[LDA on r2SCAN+rVV10 geometries] O vacancy at the 180° domain wall on (010) in polar orthorhombic (Pca2₁) HfO2, with the tetragonal pattern kept and the polar layers in register, at -2% biaxial strain across the polar axis, charge +2, defect at (0.25, 0.75, 0.25) of the non-polar parent's cell, 3-fold O site, one defect per 52 Å² of wall (remark: not checked against measurements; the two domains differ here, though by symmetry they shouldn't; the periodic cell distorts the wall's potential step; the wall slides freely from some places; the wall is held partway through a step, so it depends on the defects' spacing; uncorrected for its images' field, which can attract the wall): defect–domain-wall binding energy (positive = attractive) = 0.884 eV